Calculated properties

According to r2SCAN with spin–orbit coupling + Boltzmann transport with a constant mean free path, Li2MgTl (space group #225) (relaxed using the r2SCAN functional) (remark: the same calculation in r2SCAN missed its lab check) has an ordinary R_H at 295 K (low-field limit, negative if electron-like) of 1.04 ×10⁻¹⁰ m³/C.
According to PBEsol + Boltzmann transport with a constant mean free path, CaRu2Ge2 (space group #139) (relaxed using the r2SCAN functional) (remark: the same calculation in r2SCAN missed its lab check; so anisotropic that a polycrystal's value can lie far from the mean) has an ordinary low-field Hall coefficient R_H for B ∥ a at 295 K (negative for electrons) of -11.3 ×10⁻¹⁰ m³/C, an ordinary Hall resistivity per unit field ρ_H/B at 295 K for weak B along c (negative for electron-like conduction) of 4.37 ×10⁻¹⁰ m³/C and an ordinary Hall coefficient R_0 in the weak-field limit at 295 K, averaged over directions (negative for electron-like carriers) of -6.09 ×10⁻¹⁰ m³/C.
According to PBEsol + Boltzmann transport with a constant relaxation time, CaIn (space group #139) (relaxed using the r2SCAN functional) (remark: the same calculation in r2SCAN missed its lab check on Hall coefficients for a constant mean free path; a component's sign depends on the scattering that is assumed; so anisotropic that a polycrystal's value can lie far from the mean) has an ordinary low-field Hall coefficient R_H for B ∥ a at 295 K (negative for electrons) of 1.10 ×10⁻¹⁰ m³/C, an ordinary Hall resistivity per unit field ρ_H/B at 295 K for weak B along c (negative for electron-like conduction) of -0.268 ×10⁻¹⁰ m³/C and an ordinary Hall coefficient R_0 in the weak-field limit at 295 K, averaged over directions (negative for electron-like carriers) of 0.641 ×10⁻¹⁰ m³/C.
According to HSE06 + Boltzmann transport with a constant mean free path, Hf5NiSn3 (space group #193) (relaxed using the r2SCAN functional) (remark: the same calculation in r2SCAN missed its lab check; a component's sign depends on the scattering that is assumed; so anisotropic that a polycrystal's value can lie far from the mean) has an ordinary low-field Hall coefficient R_H for B ∥ a at 295 K (negative for electrons) of -0.185 ×10⁻¹⁰ m³/C, an ordinary Hall resistivity per unit field ρ_H/B at 295 K for weak B along c (negative for electron-like conduction) of -2.27 ×10⁻¹⁰ m³/C and an ordinary Hall coefficient R_0 in the weak-field limit at 295 K, averaged over directions (negative for electron-like carriers) of -0.878 ×10⁻¹⁰ m³/C.
According to r2SCAN + Boltzmann transport with electron-phonon scattering, hexagonal HfB2 (remark: this method missed its lab check on Hall coefficients for a constant mean free path) has an ordinary low-field Hall coefficient R_H for B ∥ a at 295 K (negative for electrons) of -20.6 ×10⁻¹⁰ m³/C, an ordinary Hall resistivity per unit field ρ_H/B at 295 K for weak B along c (negative for electron-like conduction) of -11.4 ×10⁻¹⁰ m³/C, an ordinary Hall coefficient R_0 in the weak-field limit at 295 K, averaged over directions (negative for electron-like carriers) of -17.5 ×10⁻¹⁰ m³/C and a phonon-limited Hall mobility at 295 K from direction-averaged transport coefficients of 360 cm²/Vs.
At the r2SCAN + Boltzmann transport with a constant mean free path level, Pd3TlH (space group #221) (relaxed using the r2SCAN functional) (remark: this method missed its lab check; the mean Hall coefficient's sign depends on the scattering that is assumed; the bands' parts of the mean Hall coefficient nearly cancel, so unequal scattering could change even its sign) shows an ordinary R_H at 295 K (low-field limit, negative if electron-like) of 0.740 ×10⁻¹⁰ m³/C.
At the r2SCAN + Boltzmann transport with a constant mean free path level, MgOs3B4 (space group #63) (r2SCAN cell and atomic positions, with b > c > a) (remark: this method missed its lab check; the bands' parts of the mean Hall coefficient nearly cancel, so unequal scattering could change even its sign; so anisotropic that a polycrystal's value can lie far from the mean) shows an ordinary low-field Hall coefficient R_H for B ∥ a at 295 K (negative for electrons) of -3.00 ×10⁻¹⁰ m³/C, a low-field Hall coefficient R_0 for H ∥ b at T = 295 K of 2.08 ×10⁻¹⁰ m³/C, an ordinary Hall resistivity per unit field ρ_H/B at 295 K for weak B along c (negative for electron-like conduction) of -0.377 ×10⁻¹⁰ m³/C and an ordinary Hall coefficient R_0 in the weak-field limit at 295 K, averaged over directions (negative for electron-like carriers) of -0.433 ×10⁻¹⁰ m³/C.
At the LAK + Boltzmann transport with a constant mean free path level, Zr5Sn3P (space group #193) (relaxed using the r2SCAN functional) (remark: the same calculation in r2SCAN missed its lab check; a component's sign depends on the scattering that is assumed) shows an ordinary low-field Hall coefficient R_H for B ∥ a at 295 K (negative for electrons) of 8.84 ×10⁻¹⁰ m³/C, an ordinary Hall resistivity per unit field ρ_H/B at 295 K for weak B along c (negative for electron-like conduction) of 0.065 ×10⁻¹⁰ m³/C and an ordinary Hall coefficient R_0 in the weak-field limit at 295 K, averaged over directions (negative for electron-like carriers) of 5.92 ×10⁻¹⁰ m³/C.
According to r2SCAN + Boltzmann transport with a constant relaxation time, YWC2 (space group #62) (r2SCAN-optimized geometry with lattice parameters b < a < c) (remark: this method missed its lab check on Hall coefficients for a constant mean free path; the mean Hall coefficient's sign depends on the scattering that is assumed; so anisotropic that a polycrystal's value can lie far from the mean) has an ordinary low-field Hall coefficient R_H for B ∥ a at 295 K (negative for electrons) of 2.38 ×10⁻¹⁰ m³/C, a low-field Hall coefficient R_0 for H ∥ b at T = 295 K of -8.60 ×10⁻¹⁰ m³/C, an ordinary Hall resistivity per unit field ρ_H/B at 295 K for weak B along c (negative for electron-like conduction) of 7.10 ×10⁻¹⁰ m³/C and an ordinary Hall coefficient R_0 in the weak-field limit at 295 K, averaged over directions (negative for electron-like carriers) of 0.295 ×10⁻¹⁰ m³/C.
At the r2SCAN + Boltzmann transport with a constant mean free path level, Na2CdSn (space group P63/mmc) (r2SCAN structure) (remark: this method missed its lab check; its Fermi surface is small, so slight doping could change this greatly; the bands' parts of the mean Hall coefficient nearly cancel, so unequal scattering could change even its sign; so anisotropic that a polycrystal's value can lie far from the mean) shows an ordinary low-field Hall coefficient R_H for B ∥ a at 295 K (negative for electrons) of -294 ×10⁻¹⁰ m³/C, an ordinary Hall resistivity per unit field ρ_H/B at 295 K for weak B along c (negative for electron-like conduction) of 330 ×10⁻¹⁰ m³/C and an ordinary Hall coefficient R_0 in the weak-field limit at 295 K, averaged over directions (negative for electron-like carriers) of -86.2 ×10⁻¹⁰ m³/C.
According to LAK + Boltzmann transport with a constant mean free path, ordered Zr0.5Ti0.5Te2 (space group #10) (structure optimized with r2SCAN, axes chosen so that a > c > b) (remark: the same calculation in r2SCAN missed its lab check; without dispersion, so weakly bound layers or chains may lie too far apart; so anisotropic that a polycrystal's value can lie far from the mean) has an ordinary Hall coefficient R_0 in the weak-field limit at 295 K, averaged over directions (negative for electron-like carriers) of -37.5 ×10⁻¹⁰ m³/C.
According to LAK + Boltzmann transport with a constant relaxation time, fluorite-type CoSi2 (space group Fm-3m) (r2SCAN structure) (remark: the same calculation in r2SCAN missed its lab check on Hall coefficients for a constant mean free path) has an ordinary R_H at 295 K (low-field limit, negative if electron-like) of 2.37 ×10⁻¹⁰ m³/C.
At the PBEsol + Boltzmann transport with a constant relaxation time level, NaLi5Sn4 (space group R3m) (r2SCAN structure) (remark: the same calculation in r2SCAN missed its lab check on Hall coefficients for a constant mean free path) shows an ordinary low-field Hall coefficient R_H for B ∥ a at 295 K (negative for electrons) of -9.59 ×10⁻¹⁰ m³/C, an ordinary Hall resistivity per unit field ρ_H/B at 295 K for weak B along c (negative for electron-like conduction) of -8.01 ×10⁻¹⁰ m³/C and an ordinary Hall coefficient R_0 in the weak-field limit at 295 K, averaged over directions (negative for electron-like carriers) of -9.06 ×10⁻¹⁰ m³/C.
According to r2SCAN with spin–orbit coupling + Boltzmann transport with a constant mean free path, CaMgPd (space group Pnma) (r2SCAN structure, axes b < a < c) (remark: the same calculation in r2SCAN missed its lab check) has an ordinary low-field Hall coefficient R_H for B ∥ a at 295 K (negative for electrons) of -1.86 ×10⁻¹⁰ m³/C, a low-field Hall coefficient R_0 for H ∥ b at T = 295 K of 0.090 ×10⁻¹⁰ m³/C, an ordinary Hall resistivity per unit field ρ_H/B at 295 K for weak B along c (negative for electron-like conduction) of -0.859 ×10⁻¹⁰ m³/C and an ordinary Hall coefficient R_0 in the weak-field limit at 295 K, averaged over directions (negative for electron-like carriers) of -0.878 ×10⁻¹⁰ m³/C.
According to LAK + Boltzmann transport with a constant mean free path, Sc3Ni2Si3 (space group #63) (r2SCAN-relaxed structure, a < b < c) (remark: the same calculation in r2SCAN missed its lab check) has an ordinary low-field Hall coefficient R_H for B ∥ a at 295 K (negative for electrons) of -3.64 ×10⁻¹⁰ m³/C, a low-field Hall coefficient R_0 for H ∥ b at T = 295 K of 5.28 ×10⁻¹⁰ m³/C, an ordinary Hall resistivity per unit field ρ_H/B at 295 K for weak B along c (negative for electron-like conduction) of 8.70 ×10⁻¹⁰ m³/C and an ordinary Hall coefficient R_0 in the weak-field limit at 295 K, averaged over directions (negative for electron-like carriers) of 3.45 ×10⁻¹⁰ m³/C.
At the r2SCAN + Boltzmann transport with a constant mean free path level, B2 TiRh (space group Pm-3m) (r2SCAN structure) (remark: this method missed its lab check; the lattice has imaginary phonons at 295 K in one or more functionals) shows an ordinary R_H at 295 K (low-field limit, negative if electron-like) of -0.996 ×10⁻¹⁰ m³/C.
At the PBEsol + Boltzmann transport with a constant mean free path level, theta-CuGa2 (space group #123) (relaxed using the r2SCAN functional) (remark: the same calculation in r2SCAN missed its lab check; a component's sign depends on the scattering that is assumed) shows an ordinary low-field Hall coefficient R_H for B ∥ a at 295 K (negative for electrons) of -0.314 ×10⁻¹⁰ m³/C, an ordinary Hall resistivity per unit field ρ_H/B at 295 K for weak B along c (negative for electron-like conduction) of 0.468 ×10⁻¹⁰ m³/C and an ordinary Hall coefficient R_0 in the weak-field limit at 295 K, averaged over directions (negative for electron-like carriers) of -0.053 ×10⁻¹⁰ m³/C.
At the r2SCAN with spin–orbit coupling + Boltzmann transport with a constant mean free path level, YNiP (space group #194) (relaxed using the r2SCAN functional) (remark: the same calculation in r2SCAN missed its lab check) shows an ordinary low-field Hall coefficient R_H for B ∥ a at 295 K (negative for electrons) of -3.02 ×10⁻¹⁰ m³/C, an ordinary Hall resistivity per unit field ρ_H/B at 295 K for weak B along c (negative for electron-like conduction) of 6.75 ×10⁻¹⁰ m³/C and an ordinary Hall coefficient R_0 in the weak-field limit at 295 K, averaged over directions (negative for electron-like carriers) of 0.238 ×10⁻¹⁰ m³/C.
At the LAK + Boltzmann transport with a constant mean free path level, Lu4NiGa12 (space group #229) (relaxed using the r2SCAN functional) (remark: the same calculation in r2SCAN missed its lab check; the mean Hall coefficient's sign depends on the scattering that is assumed) shows an ordinary R_H at 295 K (low-field limit, negative if electron-like) of -7.70 ×10⁻¹⁰ m³/C.
According to PBEsol + Boltzmann transport with a constant relaxation time, BaRu2P2 (space group #139) (relaxed using the r2SCAN functional) (remark: the same calculation in r2SCAN missed its lab check on Hall coefficients for a constant mean free path) has an ordinary low-field Hall coefficient R_H for B ∥ a at 295 K (negative for electrons) of 4.54 ×10⁻¹⁰ m³/C, an ordinary Hall resistivity per unit field ρ_H/B at 295 K for weak B along c (negative for electron-like conduction) of -6.40 ×10⁻¹⁰ m³/C and an ordinary Hall coefficient R_0 in the weak-field limit at 295 K, averaged over directions (negative for electron-like carriers) of 0.895 ×10⁻¹⁰ m³/C.
At the r2SCAN + Boltzmann transport with a constant mean free path level, C15 Al2Sc (space group Fd-3m) (r2SCAN structure) (remark: this method missed its lab check) shows an ordinary R_H at 295 K (low-field limit, negative if electron-like) of 2.98 ×10⁻¹⁰ m³/C.
At the r2SCAN + Boltzmann transport with a constant mean free path level, eta-MgZn2 (relaxed using the r2SCAN functional) (remark: this method missed its lab check; a component's sign depends on the scattering that is assumed; the bands' parts of the mean Hall coefficient nearly cancel, so unequal scattering could change even its sign) shows an ordinary low-field Hall coefficient R_H for B ∥ a at 295 K (negative for electrons) of 6.20 ×10⁻¹⁰ m³/C, an ordinary Hall resistivity per unit field ρ_H/B at 295 K for weak B along c (negative for electron-like conduction) of -1.30 ×10⁻¹⁰ m³/C and an ordinary Hall coefficient R_0 in the weak-field limit at 295 K, averaged over directions (negative for electron-like carriers) of 3.70 ×10⁻¹⁰ m³/C.
At the PBEsol + Boltzmann transport with a constant relaxation time level, SrHg (space group #221) (relaxed using the r2SCAN functional) (remark: the same calculation in r2SCAN missed its lab check on Hall coefficients for a constant mean free path) shows an ordinary R_H at 295 K (low-field limit, negative if electron-like) of 0.475 ×10⁻¹⁰ m³/C.
According to r2SCAN with spin–orbit coupling + Boltzmann transport with a constant relaxation time, BaMg2Si2 (space group #139) (relaxed using the r2SCAN functional) (remark: the same calculation in r2SCAN missed its lab check on Hall coefficients for a constant mean free path) has an ordinary low-field Hall coefficient R_H for B ∥ a at 295 K (negative for electrons) of 29.7 ×10⁻¹⁰ m³/C, an ordinary Hall resistivity per unit field ρ_H/B at 295 K for weak B along c (negative for electron-like conduction) of -6.57 ×10⁻¹⁰ m³/C and an ordinary Hall coefficient R_0 in the weak-field limit at 295 K, averaged over directions (negative for electron-like carriers) of 17.6 ×10⁻¹⁰ m³/C.
At the r2SCAN + Boltzmann transport with a constant relaxation time level, BaZn5 (space group Cmcm) (r2SCAN structure, axes c < b < a) (remark: this method missed its lab check on Hall coefficients for a constant mean free path) shows an ordinary low-field Hall coefficient R_H for B ∥ a at 295 K (negative for electrons) of 5.96 ×10⁻¹⁰ m³/C, a low-field Hall coefficient R_0 for H ∥ b at T = 295 K of 2.11 ×10⁻¹⁰ m³/C, an ordinary Hall resistivity per unit field ρ_H/B at 295 K for weak B along c (negative for electron-like conduction) of -1.89 ×10⁻¹⁰ m³/C and an ordinary Hall coefficient R_0 in the weak-field limit at 295 K, averaged over directions (negative for electron-like carriers) of 2.06 ×10⁻¹⁰ m³/C.
According to PBEsol + Boltzmann transport with a constant mean free path, tetragonal YC2 (space group #139) (relaxed using the r2SCAN functional) (remark: the same calculation in r2SCAN missed its lab check) has an ordinary low-field Hall coefficient R_H for B ∥ a at 295 K (negative for electrons) of -3.60 ×10⁻¹⁰ m³/C, an ordinary Hall resistivity per unit field ρ_H/B at 295 K for weak B along c (negative for electron-like conduction) of -2.29 ×10⁻¹⁰ m³/C and an ordinary Hall coefficient R_0 in the weak-field limit at 295 K, averaged over directions (negative for electron-like carriers) of -3.16 ×10⁻¹⁰ m³/C.
At the LAK + Boltzmann transport with a constant mean free path level, Au2HfAl (space group Fm-3m) (r2SCAN structure) (remark: the same calculation in r2SCAN missed its lab check; the lattice has imaginary phonons at 295 K in one or more functionals) shows an ordinary R_H at 295 K (low-field limit, negative if electron-like) of -3.64 ×10⁻¹⁰ m³/C.
At the LAK + Boltzmann transport with a constant relaxation time level, CsCl-type YRh (relaxed using the r2SCAN functional) (remark: the same calculation in r2SCAN missed its lab check on Hall coefficients for a constant mean free path; the mean Hall coefficient's sign depends on the scattering that is assumed) shows an ordinary R_H at 295 K (low-field limit, negative if electron-like) of 2.12 ×10⁻¹⁰ m³/C.
According to HSE06 + Boltzmann transport with a constant mean free path, AuBe (space group P213) (r2SCAN structure) (remark: the same calculation in r2SCAN missed its lab check; the mean Hall coefficient's sign depends on the scattering that is assumed) has an ordinary R_H at 295 K (low-field limit, negative if electron-like) of 5.01 ×10⁻¹⁰ m³/C.
According to r2SCAN + Boltzmann transport with a constant mean free path, RbHg2 (space group #74) (r2SCAN-relaxed structure, a < b < c) (remark: this method missed its lab check; the bands' parts of the mean Hall coefficient nearly cancel, so unequal scattering could change even its sign) has an ordinary low-field Hall coefficient R_H for B ∥ a at 295 K (negative for electrons) of -2.05 ×10⁻¹⁰ m³/C, a low-field Hall coefficient R_0 for H ∥ b at T = 295 K of -5.30 ×10⁻¹⁰ m³/C, an ordinary Hall resistivity per unit field ρ_H/B at 295 K for weak B along c (negative for electron-like conduction) of -1.60 ×10⁻¹⁰ m³/C and an ordinary Hall coefficient R_0 in the weak-field limit at 295 K, averaged over directions (negative for electron-like carriers) of -2.98 ×10⁻¹⁰ m³/C.
At the PBEsol + Boltzmann transport with a constant relaxation time level, TaIr (space group #51) (structure optimized with r2SCAN, axes chosen so that a > c > b) (remark: the same calculation in r2SCAN missed its lab check on Hall coefficients for a constant mean free path; a component's sign depends on the scattering that is assumed) shows an ordinary low-field Hall coefficient R_H for B ∥ a at 295 K (negative for electrons) of 0.908 ×10⁻¹⁰ m³/C, a low-field Hall coefficient R_0 for H ∥ b at T = 295 K of 1.25 ×10⁻¹⁰ m³/C, an ordinary Hall resistivity per unit field ρ_H/B at 295 K for weak B along c (negative for electron-like conduction) of 0.893 ×10⁻¹⁰ m³/C and an ordinary Hall coefficient R_0 in the weak-field limit at 295 K, averaged over directions (negative for electron-like carriers) of 1.02 ×10⁻¹⁰ m³/C.
According to r2SCAN + Boltzmann transport with a constant mean free path, B2 CaCd (relaxed using the r2SCAN functional) (remark: this method missed its lab check; the bands' parts of the mean Hall coefficient nearly cancel, so unequal scattering could change even its sign) has an ordinary R_H at 295 K (low-field limit, negative if electron-like) of 0.470 ×10⁻¹⁰ m³/C.